Calculated properties

crystal & case & functional & remark & result \\
\hline
a-In–Ga–Zn–O with cation ratio In:Ga:Zn = 1:3:6 & Ga atom (neighbours O at 1.84, 1.88 and 1.93 Å; H at 1.56 Å; nearest metal Zn at 3.02 Å; 1.56 Å from the defect) at an O vacancy holding one H (charge -1; as H on metal; the missing O was bonded to 2 Ga and 2 Zn; nearest metals Ga at 1.8 Å, Ga at 2.2 Å, Zn at 2.4 Å, Zn at 2.6 Å and Zn at 2.9 Å) & LAK ΔSCF on r²SCAN geometries & not checked against measurements; a learned potential made the glass; metals trap two of the electrons, and in HSE06 such forms are almost never as stable as charge +1; without the cell's charged background, about 0.2 eV higher per unit of positive charge & core-level Ga 2p binding-energy shift (relative to its element's mean in the defect-free film) 0.21 eV \\
a-In–Ga–Zn–O with cation ratio In:Ga:Zn = 1:3:2 & Ga atom (with a share of the trapped electrons; neighbours O at 1.94, 1.97 and 1.98 Å; nearest metal Zn at 2.46 Å; 1.47 Å from the defect) at an O vacancy (charge 0; the missing O was bonded to 1 In, 1 Ga and 2 Zn; nearest metals Ga at 1.5 Å, Zn at 1.5 Å, Zn at 2.3 Å, In at 2.7 Å and Ga at 3.4 Å) & HSE06 ΔSCF on r²SCAN geometries & not checked against measurements; a learned potential made the glass & core-level Ga 2p binding-energy shift (relative to its element's mean in the defect-free film) -0.15 eV \\
Al$_{0.25}$Ga$_{0.75}$N grown pseudomorphically on GaN(0001) & Ga atom (bonded to 4 N at 1.92 to 1.95 Å; 3.8 Å from the defect's centre; 4.2 Å into the GaN from the interface at the N face (000-1) of GaN) at interstitial H (charge -1; 5.5 Å into the GaN from the interface at the Ga face (0001) of GaN) in a stack & PBEsol ΔSCF on HSE06 geometries & atoms' shifts narrowly missed their lab check; one small model of the interface; the alloy is an ordered stand-in & core-level Ga 2p binding-energy shift (relative to the mean line inside the GaN without the defect) -0.44 eV; initial-state part of the Ga 2p shift (relative to the mean line inside the GaN without the defect) -0.43 eV; final-state (screening) part of the Ga 2p shift (relative to the mean line inside the GaN without the defect) -0.01 eV \\
amorphous InGaZnO$_{4}$ with a low mass density of 5.24 g cm⁻³ & Ga atom (neighbours O at 1.82, 1.86 and 1.94 Å; H at 1.62 Å; nearest metal Ga at 2.94 Å; 1.62 Å from the defect) at interstitial H (charge -1; as H on metal; nearest metals Ga at 1.6 Å, Zn at 1.8 Å, Ga at 3.0 Å, Zn at 3.2 Å and Ga at 3.3 Å) & r²SCAN ΔSCF & not checked against measurements; a learned potential made the glass; usually not the lowest form at this charge; without the cell's charged background, about 0.2 eV higher per unit of positive charge & core-level Ga 2p binding-energy shift (relative to its element's mean in the defect-free film) -0.01 eV \\